formula; space group; system; method; remark; result
GaAs; F-43m; glide on (110) with slip vector 1/2[1-10]; LDA on r2SCAN geometries; not checked against measurements; unstable stacking fault energy γ_usf with relaxation only normal to the slip plane 1497 mJ/m²
gaseous HfOBr2; -; name: dibromooxohafnium; binary-encounter-Bethe (BEB) theory on Hartree-Fock orbitals with an ωB97M-V threshold; "not checked against measurements; Hartree-Fock's electronic state may differ from DFT's"; "total electron-impact ionization cross section at 12 eV 0.153 Å²; total electron-impact ionization cross section at 15 eV 2.01 Å²; total electron-impact ionization cross section at 20 eV 5.29 Å²; total electron-impact ionization cross section at 30 eV 9.15 Å²; total electron-impact ionization cross section at 50 eV 12.0 Å²; total electron-impact ionization cross section at 70 eV 12.6 Å²"